Calculated properties

Q: What does r²SCAN+rVV10 give for the etch step (*N)SiF3 + Cl(g) → *N• + SiClF3(g) (Cl• breaking the last Si-N back bond, from the Si side; once the site has reacted with 2 HF) on amorphous Si3N4 with 4.3 F and 4.3 NH per nm² (at a site where one Si atom starts bonded to F at 1.57, F at 1.58, F at 1.58, N at 1.67 Å, 1.16 nm² cell) (remark: not checked against measurements; one patch of a glass that a learned potential made; one site of one small amorphous model; the surface is metastable, as it has a lower form; without the halogen atom's spin-orbit coupling)?
A: The adsorption energy before reaction (negative if bound) is -1.23 eV.

Q: What does rev-vdW-DF2//r²SCAN+rVV10 give for the reaction O-SiHMe2* + O3 → O-SiMe2(OOOH)* (oxidant's insertion; following O-H* + SiH2Me2 → O-SiHMe2* + H2; the grafted Si is bonded to one O of the surface) on SiO2(101) surface (α-cristobalite) bearing 4.9 OH/nm² as single silanols (1.63 nm² simulation cell) (remark: not checked against measurements)?
A: The adsorption energy before reaction (negative if bound) is -0.30 eV, the reaction energy (from the separated reactants to the product) is -3.48 eV and the reaction energy (from the separated reactants to the product, at the best site found) is -3.69 eV.

Q: What does rev-vdW-DF2//r²SCAN+rVV10 give for the ligand transfer F* + Ga(NMe2)3 → NMe2* + GaF(NMe2)2, which hands NMe2 to a top Al atom (originally bonded to 2 O and 2 F) on fluorinated alpha-Al2O3(0001), 10.2 F/nm² (in-plane supercell area: 1.37 nm2) (remark: not checked against measurements; the starting site has a lower form)?
A: The adsorption energy before reaction (negative if bound) is -1.91 eV, the reaction energy (from the separated reactants to the separated products) is 0.06 eV, the reaction energy (from the separated reactants to the adsorbed products, before desorption) is -1.52 eV and the desorption energy of the gaseous product is 1.58 eV.

Q: What does r²SCAN+rVV10 give for the reaction Ga(C2H5)3(g) → Ga(C2H5)2* + C2H5* (dissociative adsorption; the two halves go to the two atoms of one dimer) at whichever two nearby dimer atoms give the lowest path (bare Ge and bare Ge) on clean Ge(001)-(2×1) (2.56 nm² simulation cell) (remark: not checked against measurements)?
A: The adsorption energy before reaction (negative if bound) is -1.24 eV, the reaction energy (from the separated reactants to the product) is -2.38 eV and the reaction energy (from the separated reactants to the product, at the best site found) is -2.50 eV.

Q: What does r²SCAN+rVV10 give for the reaction Si-H* + VO(OiPr)3 → Si-VO(OiPr)2* + iPrOH (ligand exchange on a hydrogen-ended surface) on silicon (100)-(2×1) surface, dimer dangling bonds each saturated by one H (1.18 nm² simulation cell) (remark: not checked against measurements)?
A: The adsorption energy before reaction (negative if bound) is -0.66 eV, the reaction energy (from the separated reactants to the separated products) is 0.64 eV, the reaction energy (from the separated reactants to the separated products, at the best site found) is 0.49 eV, the reaction energy (from the separated reactants to the adsorbed products, before desorption) is 0.33 eV and the desorption energy of the gaseous product is 0.31 eV.

Task: estimate the HSE06-D3(BJ)//r²SCAN+rVV10 result for the reaction O-H* + GeCl4 → O-GeCl3* + HCl (first ligand exchange) on hydroxylated monoclinic HfO2(-111), with 2.3 terminal OH and 2.3 bridging OH per nm² (1.31 nm² cell) (remark: not checked against measurements).
Answer: adsorption energy before reaction (negative if bound) -1.62 eV and reaction energy (from the separated reactants to the separated products, at the best site found) -1.01 eV